F on O's site in amorphous InGaZnO4 of low density (4.75 g/cm³), at an O site originally bonded to Ga at 1.88 Å, Zn at 2.01 Å, In at 2.26 Å, In at 2.45 Å, Fermi level at the conduction band minimum, against ½F2 and ½O2
functional: r²SCAN
remark: a learned potential made the glass; not checked against measurements; one site in one model
formation energy (charge +1): -0.77 eV
formation energy (charge -1): -0.22 eV

Au3Zr (Pmmn), averaged over orientations, single crystal with fully diffuse surfaces, with the a axis shorter than b
functional: RPBE + a Boltzmann size-effect model
remark: not checked against measurements; its bulk resistivity comes from a calculation that missed its lab check
square-wire resistivity at 295 K (5 nm wide): 66.3 μΩ cm
square-wire resistivity at 295 K (10 nm wide): 49.7 μΩ cm
square-wire resistivity at 295 K (20 nm wide): 41.7 μΩ cm
square-wire resistivity at 295 K (50 nm wide): 37.1 μΩ cm

amorphous In-Ga-Zn-O (In:Ga:Zn = 1:3:2), O atom (bonded to 1 In and 2 Ga; 2.56 Å from the defect) at interstitial H (charge -1; as H on metal; nearest metals In at 1.8 Å, Zn at 2.2 Å, Zn at 2.9 Å, Zn at 2.9 Å and Ga at 3.1 Å)
functional: LAK on r2SCAN geometries
remark: such values missed their lab check; a learned potential made the glass; usually not the lowest form at this charge; includes a lasting rearrangement of the glass
quadrupole coupling C_Q of ¹⁷O: 4.39 MHz

gaseous WCl5(NEtMe)⁻, doublet, anion of: pentachloro(ethylmethylamido)tungsten
functional: ωB97X-D3(BJ)
largest Cl-W-N angle: 179 degrees